First-principles data

Formula & Case & Functional & Remark & Charge state stable throughout the band gap of amorphous InGaZn₄O₇ [e] \\
\hline
interstitial-type Zn defect near the boundary of non-crystalline Al₂O₃ on non-crystalline InGaZn₄O₇ & 1.9 Å into the amorphous InGaZn4O7 from interface 1, bonded to 4 O at charge +2 & HISS & one site in one model; shallow levels aren't counted; includes a wider rearrangement of the stack; the defect moves or rebonds away from this site & 2 \\
interstitial In near the interface of amorphous HfO2 on amorphous InGaZn4O7 & 6.0 Å into the amorphous HfO2 from interface 1, bonded to 6 O at charge +3, bonded to 1 Hf + 3 O at charge +1 & r2SCAN & one site in one model; shallow levels aren't counted & 3 \\